formula, space group, case, method, remark, result, measured
La2Pt4NiGa3, C222, "Si substituting for Ga (5-fold site), 1 in 9", HSE06 hybrid DFT, -, substitutional energy -0.6 eV, -
PdZr6Se2, -, "slab model of the (10-10) surface, ca. 13 Å thick, in the ordered crystal's own setting, outermost Zr sites occupied by Sn", HSE06 hybrid DFT, -, theoretical energy gap 0.0 eV, -
HBiSe2O6, -, "neutral oxygen monovacancy (site 4 of 6) in a sheet, cell size N_atoms = 30", HISS, doubtful, valence band maximum below the vacuum level 6.0 eV, -
cristobalite-type GeO2, #92, "(101) surface, film thickness 12.3 Å", SCAN+rVV10, -, theoretical minimum direct band gap 3.748 eV, "bulk GeO2 (rutile, P42/mnm): band gap = 4.68 eV"
GaIn2Te2Se, #107, "neutral selenium antisite on the tellurium site (next to 1 Ga and 5 In), 30-atom cell, chemical potentials of the pure elements", r2SCAN meta-GGA, -, formation energy E_f -0.4 eV, -
W6Se3S, #38, -, r²SCAN+rVV10, -, average volume per atom 18 Å3/atom, -
HfTaVC2, R3m, "(11-20) surface, 9.3 Å film", DFT (PBEsol), -, density of electronic states g(E) within roughly 0.2 eV on either side of the Fermi level 0.526 states/eV per atom, -
NiBiSe, -, "(001) film, about 9 Å thick, with In for the outermost Bi", r2SCAN meta-GGA, -, density of electronic states g(E) within roughly 0.2 eV on either side of the Fermi level 0.543 states/eV per atom, -
PBr5, Pbcm, "(010) surface, 8.8 Å film", WC, -, valence band maximum below the vacuum level 5.8 eV, -
Ru7Hf4Ge6, #229, -, SG4, -, density of electronic states g(E) within roughly 0.4 eV on either side of the Fermi level 0.572 states/eV per atom, -
Mg3Pt12Ge, P4/mmm, "Cu substituting for Mg (site 1 of 2), 1 in 6", DFT (PBEsol), -, density of electronic states g(E) within roughly 0.4 eV on either side of the Fermi level 0.695 states/eV per atom, -
SrLi2Se2, #164, "(11-20) surface, film thickness 6.4 Å", TPSS, -, theoretical minimum direct band gap 2.724 eV, -
AlTiZr2, #225, "(110) surface, film thickness 4.8 Å", r2SCAN meta-GGA, -, net magnetization 1.0 μB per atom, -
AlAuS2, #13, -, r²SCAN+D4, -, heat of formation -0.9 eV atom⁻¹, -
In3CuRh2La3, #189, -, DFT (PBEsol), -, heat of formation -0.6 eV atom⁻¹, -
Cu2Ag3, #166, "lead substitutional on silver (next to 12 Ag), 1-in-21 replacement", r2SCAN meta-GGA, doubtful, substitutional energy 0.6 eV, -
Zn4Cd3S7, #8, "neutral sulfur monovacancy (site 4 of 7), 28-atom cell, chemical potentials of the pure elements", DFT (PBEsol), doubtful: it relaxed to a cell whose proportions differ from the given one's by over 8%, formation energy E_f 2.5 eV, -
HgCd3Se4, #6, "neutral mercury monovacancy, 32-atom cell, chemical potentials of the pure elements", r2SCAN meta-GGA, -, formation energy E_f 2.7 eV, -
SnAu2Sb, #160, "(11-20) surface, film thickness 8.3 Å", HISS+SOC, -, electron work function 4.5 eV, -
FeF2, #12, "(110) surface, film thickness 6.5 Å", HSE06 hybrid DFT, not the ground state, theoretical energy gap 2.8 eV, -
Zn2Hg2STe3, #8, "(010) surface, film thickness 8.7 Å", DFT (PBEsol), -, EA 4.1 eV, -
BiSF, Pnma, "sheet, 1 layer", HSE06+D3(BJ), -, EA 3.6 eV, -
NiMnSrAs2, #119, "(100) surface, film thickness 8.0 Å", r2SCAN meta-GGA, -, density of electronic states g(E) within roughly 0.2 eV on either side of the Fermi level 0.508 states/eV per atom; spin polarisation near the Fermi level 45.70 %; largest on-site spin moment 3.639 μB, -
PbFCl-type GdOCl, -, "(100) surface, film thickness 5.8 Å", HSE03, -, theoretical energy gap 4.6 eV, -
SrBa, -, "slab model of the (001) surface, thickness ~10 Å, La replacing the outermost Sr atoms", DFT (PBEsol), -, electron work function 2.4 eV, -
Ni5FeMn4, #12, -, r2SCAN meta-GGA, -, density of electronic states g(E) within roughly 0.4 eV on either side of the Fermi level 0.689 states/eV per atom; spin polarisation near the Fermi level -58.33 %; largest on-site spin moment 3.763 μB, -
Ni8TiHf, #83, -, DFT-LDA, -, density of electronic states g(E) within roughly 0.4 eV on either side of the Fermi level 1.099 states/eV per atom, -
Cu3AsS4, #215, "neutral sulfur monovacancy, 32-atom cell, chemical potentials of the pure elements", MACE-MPA-0 (machine-learned potential), -, formation energy E_f 0.7 eV, -
Ga2PdHf, #62, "(100) surface, film thickness 6.5 Å", HSE12s+SOC, -, electron work function 4.4 eV, -
A15 Cr3Si, -, -, HISS, -, theoretical energy gap 0.0 eV, "band gap = 0 eV (A15, metallic, no gap)"
ScSeCl, #59, "two-dimensional structure, 3-layer", GW (G₀W₀@r²SCAN), -, theoretical minimum direct band gap 3.205 eV, -
Al3CuPd2, #164, "(11-20) surface, film thickness 4.3 Å", DFT (PBEsol), -, surface energy per unit area 1.4 J/m^2, -